Simulation summary

## TaSi2 (P6_222), Zr atom occupying a Ta lattice site, rich limits from the elemental reference phases or the onset of spontaneous vacancy formation, neglecting secondary compound phases
optB86b-vdW on r2SCAN geometries results
remark: not checked against measurements
solution energy of Zr under Ta-rich conditions, relative to bulk Zr: -0.27 eV
solution energy of Zr under Si-rich conditions, relative to bulk Zr: -1.63 eV

## TiTaN2 (I41/amd), interstitial Fe, an ordered alloy
RPBE on r2SCAN geometries results
remark: not checked against measurements
dissolution energy of Fe, referenced to bulk Fe: 5.47 eV

## BSG (Si30B8O72, B:Si = 4:15), one H2O molecule, lowest-energy site in one cell, centered 2.04 Å from the nearest atom of the pristine glass, shortest contact O–B 1.63 Å
rev-vdW-DF2 on r2SCAN+rVV10 geometries results
remark: not checked against measurements; the glass is a bond-switching model
gas insertion energy E_ins (w.r.t. the free gas, negative for binding): -0.78 eV

## Ni2Al3 (P-3m1), nitrogen trapped by the nickel vacancy, nitrogen absorbed from gaseous N2 at a site bordered by 4 Al, counting the cost of creating the vacancy by moving one Ni to its elemental phase
RPBE on rescaled r2SCAN geometries results
remark: not checked against measurements
dissolution energy neglecting zero-point vibrations: 1.88 eV
solution energy including r2SCAN zero-point energy: 1.89 eV

## Mo2C (Pbcn), Ca atom occupying a Mo lattice site
RPBE on r2SCAN geometries results
remark: not checked against measurements
Ca impurity formation energy, referenced to bulk Ca and bulk Mo: 1.90 eV

## Mo3Al (Pm-3n), Be atom occupying an Al lattice site
r²SCAN results
remark: not checked against measurements
Be impurity formation energy, referenced to bulk Be and bulk Al: 0.92 eV

## MoP (P-6m2), Os on P's site
optB86b-vdW on r2SCAN geometries results
remark: not checked against measurements
Os impurity formation energy, referenced to bulk Os and bulk P: 4.96 eV

## V (Im-3m), interstitial Cl, most stable site, Cl next to 6 V, Cl taken from HCl with release of H2
r2SCAN+rVV10 on rescaled r2SCAN geometries results
remark: not checked against measurements; run without spin, though r2SCAN would give the crystal moments
dissolution energy neglecting zero-point vibrations: 1.54 eV
solution energy including r2SCAN zero-point energy: 1.57 eV

## an extra Li atom in amorphous TaB2, relaxed from the largest voids, mean over sites
RPBE on r2SCAN geometries results
remark: not checked against measurements; a learned potential made the glass; the glass settled further at some sites
dissolution energy relative to bulk Li: -0.08 eV

## V2N (P-31m), B at an interstitial site, lowest-energy site, α-rhombohedral B reference
PBEsol on rescaled r2SCAN geometries results
remark: not checked against measurements; the lowest interstitial has a host atom off its site, which may take a high barrier to reach; in the undisturbed crystal it would dissolve less, bind to vacancies more strongly and perhaps move faster
dissolution energy neglecting zero-point vibrations: 0.66 eV

## interstitial Ag in amorphous Ta2N, relaxation started from the biggest holes in the network, averaged over sites
RPBE on r2SCAN geometries results
remark: not checked against measurements; a learned potential made the glass; an estimate, as the glass settled further at some sites
dissolution energy relative to bulk Ag: 1.39 eV

## interstitial Pd in amorphous Ta50N32O18, relaxation started from the biggest holes in the network, averaged over sites
PBEsol on r2SCAN geometries results
remark: not checked against measurements; a learned potential made the glass; the glass settled further at some sites
dissolution energy relative to bulk Pd: 0.87 eV